Simulation summary

| formula | case | method | remark | shortest bond length O-Mo [Å] | longest bond length O-Mo [Å] | bond length O-Hf (to the adsorbate) [Å] |
|---|---|---|---|---|---|---|
| Mo(110), with half a layer of O in threefold hollows (2×1) | surface O atom (bonded to 3 Mo, and to Hf of the adsorbate; 0.1 Å above the adsorbate-free surface's top heavy atom; one of 2 alike) beside intact adsorbed HfBr4, coverage 0.89 per nm² | r2SCAN+rVV10 | partly dissociated, with a bond stretched by over 18% | 2.04 | 2.21 | 2.01 |